First-principles data

monoclinic ordered In$_{0.75}$Ga$_{0.25}$S (space group Pm, #6) by r2SCAN+rVV10 → change of the mean refractive index with pressure 79.86 10⁻³ per GPa, largest stress-optic coefficient 27.85 per TPa, largest acousto-optic figure of merit for longitudinal sound 298.51 10⁻¹⁵ s³/kg, largest Brillouin figure n⁷p²/ρv 3817 10⁻⁹ m² s/kg
monoclinic K$_{2}$ZnI$_{4}$ (space group P2$_{1}$, #4) by r2SCAN+rVV10 → change of the mean refractive index with pressure 58.81 10⁻³ per GPa, largest stress-optic coefficient 17.4 per TPa, largest acousto-optic figure of merit for longitudinal sound 74.29 10⁻¹⁵ s³/kg, largest Brillouin figure n⁷p²/ρv 454.4 10⁻⁹ m² s/kg
orthorhombic CsCuAl$_{2}$Te$_{4}$ (space group Ama2, #40) by r2SCAN+rVV10 → change of the mean refractive index with pressure 65.79 10⁻³ per GPa, largest stress-optic coefficient 33.2 per TPa, largest acousto-optic figure of merit for longitudinal sound 177.50 10⁻¹⁵ s³/kg, largest Brillouin figure n⁷p²/ρv 1673.9 10⁻⁹ m² s/kg
tetragonal CuAlTe$_{2}$ (space group I$\bar{4}$2d, #122) by r2SCAN → change of the mean refractive index with pressure -3.34 10⁻³ per GPa, largest stress-optic coefficient 41.67 per TPa, largest acousto-optic figure of merit for longitudinal sound 22.79 10⁻¹⁵ s³/kg, largest Brillouin figure n⁷p²/ρv 138.8 10⁻⁹ m² s/kg
monoclinic KBiO$_{2}$ (space group C2/c, #15) by r2SCAN → change of the mean refractive index with pressure 31.05 10⁻³ per GPa, largest stress-optic coefficient 39.84 per TPa, largest acousto-optic figure of merit for longitudinal sound 65.88 10⁻¹⁵ s³/kg, largest Brillouin figure n⁷p²/ρv 645.9 10⁻⁹ m² s/kg
Nd$_{3}$Ga$_{5}$O$_{12}$ garnet by r2SCAN → change of the mean refractive index with pressure -0.86 10⁻³ per GPa, largest stress-optic coefficient 3.24 per TPa, largest acousto-optic figure of merit for longitudinal sound 0.53 10⁻¹⁵ s³/kg, largest Brillouin figure n⁷p²/ρv 1.7 10⁻⁹ m² s/kg
monoclinic BaPbV$_{2}$O$_{7}$ (space group P2$_{1}$/c, #14) by r2SCAN+rVV10 → change of the mean refractive index with pressure 15.05 10⁻³ per GPa, largest stress-optic coefficient 14.57 per TPa, largest acousto-optic figure of merit for longitudinal sound 12.81 10⁻¹⁵ s³/kg, largest Brillouin figure n⁷p²/ρv 400 10⁻⁹ m² s/kg
orthorhombic Cs$_{2}$SnBr$_{2}$F$_{2}$ (space group Pnma, #62) by r2SCAN+rVV10 → change of the mean refractive index with pressure 50.52 10⁻³ per GPa, largest acousto-optic figure of merit for longitudinal sound 81.07 10⁻¹⁵ s³/kg, largest Brillouin figure n⁷p²/ρv 534.5 10⁻⁹ m² s/kg
orthorhombic SrCN$_{2}$ (space group Pnnm, #58) by r2SCAN+rVV10 → change of the mean refractive index with pressure 7.81 10⁻³ per GPa, largest stress-optic coefficient 62.8 per TPa, largest acousto-optic figure of merit for longitudinal sound 11.93 10⁻¹⁵ s³/kg, largest Brillouin figure n⁷p²/ρv 449.6 10⁻⁹ m² s/kg
cubic Na$_{3}$BiSe$_{3}$ (space group P2$_{1}$3, #198) by r2SCAN → change of the mean refractive index with pressure 93.75 10⁻³ per GPa, largest stress-optic coefficient 50.73 per TPa, largest acousto-optic figure of merit for longitudinal sound 298.33 10⁻¹⁵ s³/kg, largest Brillouin figure n⁷p²/ρv 3307.6 10⁻⁹ m² s/kg
triclinic ordered CaSn$_{0.5}$Si$_{0.5}$O$_{2}$Br (space group P$\bar{1}$, #2) by r2SCAN+rVV10 → change of the mean refractive index with pressure 21.60 10⁻³ per GPa, largest stress-optic coefficient 30.8 per TPa, largest acousto-optic figure of merit for longitudinal sound 23.22 10⁻¹⁵ s³/kg, largest Brillouin figure n⁷p²/ρv 412 10⁻⁹ m² s/kg
monoclinic Cs$_{2}$BaPbCl$_{6}$ (space group P2$_{1}$/c, #14) by r2SCAN+rVV10 → change of the mean refractive index with pressure 28.56 10⁻³ per GPa, largest acousto-optic figure of merit for longitudinal sound 38.67 10⁻¹⁵ s³/kg, largest Brillouin figure n⁷p²/ρv 329 10⁻⁹ m² s/kg